Formula & Case & Theory & Remark & Result \\
\hline
C at the Σ27 (115)[1-10] symmetric tilt grain boundary in fcc Cu & one solute atom per 1.00 nm² & RPBE & the same calculation in r2SCAN missed its lab check & E_seg at the most stable segregation site, relative to an interstitial site in bulk Cu (negative if bound) -0.39 eV \\
O at the coincidence interface of Cu(111) with Ta-terminated rock-salt TaN(111) & one solute atom per 0.72 nm², matched at 13:9 surface cells, rotated by 13.9°, TaN strained by -2.3% and -2.3% & DFT (r2SCAN) & not checked against measurements; an idealized interface, with no sites tried inside the TaN; the partner has distorted & E_seg at the most stable segregation site, relative to an interstitial site in bulk Cu (negative if bound) -2.95 eV \\
O segregated to the coincidence interface between Cu(001) and TiN(001) & solute on an Cu site 0.9 Å from the interface, one per 0.83 nm², 13:9 cell match, 33.7° rotation, TiN strain 1.5% and 1.5% & DFT (r2SCAN) & not checked against measurements; an idealized interface, with no sites tried inside the TiN; the solute relaxes over 1 Å off that site & energy of the segregated solute minus that of the solute on an interstitial site in bulk Cu -2.12 eV \\
B segregated to the coincidence interface between Cu(111) and Ru(0001) & lowest-energy interstitial configuration, solute areal density 1/(0.72 nm²), 13-to-12 surface-cell match at 16.1° rotation, Ru strained -2.7% and -2.7% to fit & DFT (r2SCAN) & not checked against measurements; an idealized interface, with no sites tried inside the Ru & energy of the segregated solute minus that of the solute on an interstitial site in bulk Cu -1.69 eV \\
C at the coincidence heterointerface formed by Ta-terminated trigonal Ta2N(0001) and Cu(111) & 1 solute per 0.72 nm², 13:9 surface unit cell match, twist angle 13.9°, Ta2N strain -1.2% and -1.2% & DFT (r2SCAN) & not checked against measurements; an idealized interface, with no sites tried inside the Ta2N & E_seg at the most stable segregation site, relative to an interstitial site in bulk Cu (negative if bound) -2.02 eV \\